- ZnSe (zinc selenide) (F-43m, No. 216), non-dissociated 60° dislocation, Burgers vector 1/2⟨110⟩, line along ⟨110⟩, glide plane (111), core structure: glide set, with a 5/7 ring and a single period, dipole array with cores 20 Å apart: r2SCAN (remark: not checked against measurements; depends a little on where the elastic correction puts the line) core energy (core radius b, mean of the Se and Zn cores) 0.475 eV/Å